{"compound": "Ti2ZrMoC4", "space_group": "C2/m", "method": "PBE", "calculated band gap [eV]": 0.00}
{"compound": "TiTaWCo9", "space_group": "P3m1", "method": "r²SCAN", "calculated band gap [eV]": 0.00}